Simulation summary

| formula | space group | case | method | remark | result |
|---|---|---|---|---|---|
| costibite cobalt antimony sulfide | - | valence-band holes | HSE06 with spin–orbit coupling | - | Seebeck coefficient at 900 K (doping 1e+18 per cm³) 178 μV/K; Seebeck coefficient at 900 K (doping 1e+19 per cm³) 352 μV/K; Seebeck coefficient at 900 K (doping 1e+20 per cm³) 227 μV/K; Seebeck coefficient at 900 K (doping 1e+21 per cm³) 75 μV/K |
| Cs2KRhF6 | No. 225 | electron carriers | r2SCAN with spin–orbit coupling | - | Seebeck coefficient at 900 K (doping 1e+18 per cm³) -816 μV/K; Seebeck coefficient at 900 K (doping 1e+19 per cm³) -618 μV/K; Seebeck coefficient at 900 K (doping 1e+20 per cm³) -419 μV/K; Seebeck coefficient at 900 K (doping 1e+21 per cm³) -219 μV/K |
| alpha-cristobalite germanium dioxide | - | electron carriers | r2SCAN with spin–orbit coupling | - | Seebeck coefficient at 900 K (doping 1e+18 per cm³) -535 μV/K; Seebeck coefficient at 900 K (doping 1e+19 per cm³) -338 μV/K; Seebeck coefficient at 900 K (doping 1e+20 per cm³) -156 μV/K |
| barium zincate (BaZnO2) | No. 63 | electron carriers | HSE06 with spin–orbit coupling | - | Seebeck coefficient at 900 K (doping 1e+18 per cm³) -506 μV/K; Seebeck coefficient at 900 K (doping 1e+19 per cm³) -311 μV/K; Seebeck coefficient at 900 K (doping 1e+20 per cm³) -139 μV/K |
| SrZnF4 | I41/a | holes | r2SCAN with spin–orbit coupling | The holes are so heavy that they may hop rather than move in bands, which the calculation assumes | Seebeck coefficient at 900 K (doping 1e+18 per cm³) 892 μV/K; Seebeck coefficient at 900 K (doping 1e+19 per cm³) 694 μV/K; Seebeck coefficient at 900 K (doping 1e+20 per cm³) 496 μV/K; Seebeck coefficient at 900 K (doping 1e+21 per cm³) 298 μV/K |
| SrYAgSe2S | Cmcm | holes | r2SCAN with spin–orbit coupling | - | Seebeck coefficient at 900 K (doping 1e+18 per cm³) 680 μV/K; Seebeck coefficient at 900 K (doping 1e+19 per cm³) 482 μV/K; Seebeck coefficient at 900 K (doping 1e+20 per cm³) 291 μV/K; Seebeck coefficient at 900 K (doping 1e+21 per cm³) 135 μV/K |
| MgCd4Se5 | No. 160 | electron carriers | r2SCAN with spin–orbit coupling | - | Seebeck coefficient at 900 K (doping 1e+18 per cm³) -377 μV/K; Seebeck coefficient at 900 K (doping 1e+19 per cm³) -192 μV/K; Seebeck coefficient at 900 K (doping 1e+20 per cm³) -60 μV/K |
| BaAlSiH | No. 156 | valence-band holes | HSE06 with spin–orbit coupling | - | Seebeck coefficient at 900 K (doping 1e+18 per cm³) 667 μV/K; Seebeck coefficient at 900 K (doping 1e+19 per cm³) 516 μV/K; Seebeck coefficient at 900 K (doping 1e+20 per cm³) 325 μV/K; Seebeck coefficient at 900 K (doping 1e+21 per cm³) 170 μV/K |
| CaCdGe | No. 189 | electron carriers | r2SCAN with spin–orbit coupling | The undoped crystal's own electrons and holes change the coefficient by 10 μV/K or more up to 10²⁰ per cm³ at 300 K, up to 10²⁰ at 600 K and up to 10²⁰ at 900 K, and the second set's often at heavier doping and lower temperature too. Those values hang on the overlap, and on giving electrons and holes the same relaxation time. r2SCAN can close a real gap. HSE06 gives these bands no gap | Seebeck coefficient at 900 K (doping 1e+18 per cm³) -80 μV/K; Seebeck coefficient at 900 K (doping 1e+19 per cm³) -83 μV/K; Seebeck coefficient at 900 K (doping 1e+20 per cm³) -106 μV/K; Seebeck coefficient at 900 K (doping 1e+21 per cm³) -103 μV/K |
| CsNdTe2 | No. 166 | electron carriers | HSE06 hybrid DFT | - | Seebeck coefficient at 900 K (doping 1e+18 per cm³) -665 μV/K; Seebeck coefficient at 900 K (doping 1e+19 per cm³) -467 μV/K; Seebeck coefficient at 900 K (doping 1e+20 per cm³) -273 μV/K; Seebeck coefficient at 900 K (doping 1e+21 per cm³) -108 μV/K |
| Y6Ge3S14 | P3 | holes | HSE06 with spin–orbit coupling | The holes are so heavy that they may hop rather than move in bands, which the calculation assumes | Seebeck coefficient at 900 K (doping 1e+18 per cm³) 743 μV/K; Seebeck coefficient at 900 K (doping 1e+19 per cm³) 544 μV/K; Seebeck coefficient at 900 K (doping 1e+20 per cm³) 344 μV/K; Seebeck coefficient at 900 K (doping 1e+21 per cm³) 127 μV/K |
| MgHg2Te3 | No. 36 | valence-band holes | r2SCAN with spin–orbit coupling | The undoped crystal's own electrons and holes change the coefficient by 10 μV/K or more up to 10¹⁸ per cm³ at 600 K and up to 10¹⁹ at 900 K, and the second set's often at heavier doping and lower temperature too. Those values, of which some even have their sign reversed, hang on the gap, and on giving electrons and holes the same relaxation time. r2SCAN usually makes a gap too narrow. HSE06 gives these bands a gap of 0.83 eV | Seebeck coefficient at 900 K (doping 1e+18 per cm³) -20 μV/K; Seebeck coefficient at 900 K (doping 1e+19 per cm³) 404 μV/K; Seebeck coefficient at 900 K (doping 1e+20 per cm³) 238 μV/K; Seebeck coefficient at 900 K (doping 1e+21 per cm³) 83 μV/K |
| MgBeTe2 | No. 122 | electron carriers | HSE06 with spin–orbit coupling | - | Seebeck coefficient at 900 K (doping 1e+18 per cm³) -539 μV/K; Seebeck coefficient at 900 K (doping 1e+19 per cm³) -344 μV/K; Seebeck coefficient at 900 K (doping 1e+20 per cm³) -181 μV/K |
| Cu2MgIn2S5 | No. 8 | valence-band holes | r2SCAN with spin–orbit coupling | The undoped crystal's own electrons and holes change the coefficient by 10 μV/K or more up to 10¹⁹ per cm³ at 600 K and up to 10¹⁹ at 900 K, and the second set's often at heavier doping and lower temperature too. Those values, of which some even have their sign reversed, hang on the gap, and on giving electrons and holes the same relaxation time. r2SCAN usually makes a gap too narrow. HSE06 gives these bands a gap of 1.26 eV | Seebeck coefficient at 900 K (doping 1e+18 per cm³) -163 μV/K; Seebeck coefficient at 900 K (doping 1e+19 per cm³) 87 μV/K; Seebeck coefficient at 900 K (doping 1e+20 per cm³) 271 μV/K; Seebeck coefficient at 900 K (doping 1e+21 per cm³) 114 μV/K |
| B2 rhodium aluminide | - | electron carriers | HSE06 with spin–orbit coupling | - | Seebeck coefficient at 900 K (doping 1e+18 per cm³) -9 μV/K; Seebeck coefficient at 900 K (doping 1e+19 per cm³) -9 μV/K; Seebeck coefficient at 900 K (doping 1e+20 per cm³) -9 μV/K; Seebeck coefficient at 900 K (doping 1e+21 per cm³) -11 μV/K |
| ZnTi(SO4)3 | No. 161 | electron carriers | HSE06 with spin–orbit coupling | - | Seebeck coefficient at 900 K (doping 1e+18 per cm³) -806 μV/K; Seebeck coefficient at 900 K (doping 1e+19 per cm³) -608 μV/K; Seebeck coefficient at 900 K (doping 1e+20 per cm³) -409 μV/K; Seebeck coefficient at 900 K (doping 1e+21 per cm³) -209 μV/K |